Computed values

| crystal | theory | result |
|---|---|---|
| Pt on As-terminated 3-atomic-layer AlP on Si(110) | GGA-PBEsol | decimal logarithm of the density of states at the middle of the band gap 13.34 per eV and cm²; interface separation work (W_sep) 0.990 J m-2 |
| rhodium on a film of 2 BeTe atomic layers on (110)-oriented GaP | LDA | decimal logarithm of the density of states at the middle of the band gap 13.48 per eV and cm²; interface separation work (W_sep) 1.52 J m-2; Schottky barrier pinning factor (S) 0.31 |